Calculated properties

At the GGA-PBEsol level, UFeSi (uranium iron silicide) [Pnma] shows an E<sub>f</sub> of -0.48 eV atom⁻¹.

According to PET-OMAD-S+D3(BJ) (machine-learned potential), Al6 As5 P1 [R3] has an E<sub>f</sub> of -0.38 eV atom⁻¹.

According to r²SCAN, Fe<sub>3</sub>Co<sub>3</sub>Ni<sub>4</sub> intermetallic [P3m1] has an E<sub>f</sub> of 0.01 eV atom⁻¹.

According to r²SCAN, InGa3N2Sb2 [R3m] has an E<sub>f</sub> of 0.13 eV atom⁻¹.

According to RPA@r2SCAN, FeCo<sub>3</sub>N<sub>4</sub> (iron cobalt nitride) [P-43m] has an E<sub>f</sub> of 0.27 eV atom⁻¹.

At the r²SCAN level, BaSrCu<sub>2</sub>O<sub>4</sub> (barium strontium copper oxide) [P-1] (remark: doubtful: it includes the strain energy of another functional's geometry) shows an E<sub>f</sub> of -1.90 eV atom⁻¹.

At the SevenNet-0 (machine-learned potential) level, NiAu<sub>2</sub>Sn<sub>4</sub> intermetallic [C2/m] shows an E<sub>f</sub> of -0.21 eV atom⁻¹.

At the r²SCAN level, CsK<sub>2</sub>CdF<sub>5</sub> (cesium potassium cadmium fluoride) [Immm] shows an E<sub>f</sub> of -2.82 eV atom⁻¹.

At the GGA-PBEsol level, La<sub>4</sub>PtCu<sub>3</sub> intermetallic [Pmm2] shows an E<sub>f</sub> of -0.37 eV atom⁻¹.

At the r²SCAN level, La<sub>5</sub>Nb<sub>2</sub>O<sub>12</sub> (lanthanum niobium oxide) [C2/m] shows an E<sub>f</sub> of -3.58 eV atom⁻¹.

At the r²SCAN level, Sr<sub>2</sub>Ag<sub>3</sub>In<sub>6</sub> intermetallic [P-62m] shows an E<sub>f</sub> of -0.35 eV atom⁻¹.

At the MS0 level, CdCa<sub>4</sub>O<sub>5</sub> (cadmium calcium oxide) [C2/m] (remark: doubtful: it includes the strain energy of another functional's geometry) shows an E<sub>f</sub> of -2.73 eV atom⁻¹.

According to r²SCAN, Cu2 Ga2 S1 Te3 [C2] has an E<sub>f</sub> of -0.41 eV atom⁻¹.

At the HSE level, As1 Sn3 Te2 [C2/m] (remark: doubtful: it includes the strain energy of another functional's geometry) shows an E<sub>f</sub> of -0.14 eV atom⁻¹.

At the r²SCAN level, AlInO3 [C2/m] shows an E<sub>f</sub> of -2.59 eV atom⁻¹.

According to r²SCAN, Y<sub>6</sub>Rh<sub>4</sub>Zn<sub>5</sub>Au intermetallic [Amm2] has an E<sub>f</sub> of -0.66 eV atom⁻¹.